Simulation summary

Compound & Theory & Remark & E$_{seg}$ relative to the same defect in bulk RhAl (negative = bound) [eV] \\
\hline
diffusion of the pair of substitutional Ru and a vacancy on Rh sites along the Σ5 (310)[001] symmetric tilt grain boundary in CsCl-type RhAl & RPBE & not checked against measurements & -0.18 \\